Computed values

At the HSE06 hybrid DFT level, C at the O position next to the O vacancy (C_O–V_O) in bixbyite indium(III) oxide (charge +1, spin 1/2, about C1 symmetry, nucleus: In with 1 C at 2.11 Å and 4 O at 2.11 to 2.26 Å, 2.11 Å from the atom with the most spin) (remark: this charge is never the stable one; the isotropic part lacks core polarization) shows a smallest-magnitude principal value of the ¹¹⁵In hyperfine tensor of -313 MHz, an intermediate-magnitude principal value of the ¹¹⁵In hyperfine tensor of -323 MHz and a ¹¹⁵In HFC tensor principal value of greatest magnitude of -331 MHz.